First-principles data

When SnZnSiO5 (#2) is calculated with r2SCAN+rVV10, the density ρ is 4.91 g/cc, the formation energy ΔEcp relative to the most competing phases is 61 meV per atom and the cohesive energy is 5.27 eV/atom.
We ran r²SCAN on ZnCoB (#11) and found that its calculated VBM–CBM gap is 0.0 eV.
We ran r2SCANh on Y2PrH6 (#71) (remark: the crystal is unstable) and found that its energy required to liberate one H2 molecule is 2.16 eV per molecule.
We ran r²SCAN on Ru2BaO6 (#162) and found that its density ρ is 5.38 g/cc, its formation energy ΔEcp relative to the most competing phases is -34 meV per atom and its cohesive energy is 5.19 eV/atom.
We ran HSE06 on FeBiO3 (#6) and found that its total magnetic moment per atom is 0.0 μB/atom. Experiment gives FeBiO3 (perovskite) a saturation moment per atom of 0.01 μB (in a saturating field, 5 K, weak ferromagnetism of canted antiferromagnet, epitaxial film, SQUID magnetometry).
We ran r2SCAN+U on Mn2LiO3 (#12) and found that its shear modulus μ is 70 GPa and its Young modulus is 180 GPa.
When Fe4GaSb3 (P63/mmc) is calculated with r²SCAN, the atomic volume is 18 Å³/atom.
We ran r2SCAN+rVV10 on the (1 0 1) InCdMgCuSe4 surface (#82) and found that its surface formation energy is 0.7 J/m^2.
When the (21-31) MoLa3O6 surface (#148) is calculated with r2SCAN+U, the ionization potential (IP) is 3.6 eV.
We ran r2SCAN+U on Ti3O4 (#47) and found that its max. atomic moment is 0.85 μ_B and its saturation magnetic polarisation Js is 0.00 T.
We ran r2SCAN+rVV10 on ScHSe (#187) and found that its total magnetic moment per atom is 0.0 μB/atom.
When Co2GeS4 (#121) is calculated with r²SCAN, the density ρ is 3.75 g/cc, the formation energy ΔEcp relative to the most competing phases is 17 meV per atom and the cohesive energy is 4.06 eV/atom.
We ran r2SCAN+rVV10 on Ni2YLaTe5 (#1) and found that its formation energy from the elements is -1.0 eV/atom.
We ran r²SCAN on BiSc2Te (#194) and found that its K0 is 66 GPa.
When AgSb3Te2 (P-3m1) is calculated with r2SCAN+rVV10, the K0 is 61 GPa.
We ran GGA-PBEsol on CdFe3Ba2As4 (#129) and found that its ω_log is 16.8 meV and its λ⟨ω²⟩ is 72 meV².